Calculated properties

1. ZnNiHf₂N (P4/nmm): MACE-MPA-0 (machine-learned potential) bulk modulus 159 GPa
2. KFr₃Br₃Cl (Amm2): hybrid DFT (HSE06) bulk modulus 11 GPa
3. AlCaGeO₄F (C2/c): PBE0 bulk modulus 122 GPa
4. Ni₂Co₂TaZr (Imm2): EAM (force field) bulk modulus 166 GPa
5. Ti2Nb2CN3 (P4/mmm): MACE-MPA-0 (machine-learned potential) bulk modulus 279 GPa
6. Zn₂Rh₂Mg (P4/mbm): PET-OMat-S (machine-learned potential) bulk modulus 131 GPa
7. Ti2TaGe6 (C222): PET-OMAD-S (machine-learned potential) bulk modulus 131 GPa
8. Sn₂Nb₃Hf₃ (R3̄): MACE-MPA-0 (machine-learned potential) bulk modulus 110 GPa
9. Au5Ag6Cu (Immm): PET-OMat-S (machine-learned potential) bulk modulus 108 GPa
10. Y₄BS₃ (Cmmm): DFT (PBEsol) bulk modulus 95 GPa
11. SnAg₂La (P6₃/mmc): MACE-MPA-0 (machine-learned potential) bulk modulus 70 GPa
12. Ni5Ge (Cmme): MACE-MPA-0 (machine-learned potential) bulk modulus 194 GPa
13. Cd4O2SeS (I-4): DFT (PBEsol) bulk modulus 77 GPa
14. Au₄Ta (I4/mmm): DFT (PBEsol) bulk modulus 186 GPa
15. Ir2Co3Ag (P3m1): DFT (PBEsol) bulk modulus 233 GPa
16. calcium zirconate (CaZrO₃) (R3̄): DFT (PBEsol) bulk modulus 136 GPa [experiment: CaZrO3 (Pnma): bulk modulus 154 GPa]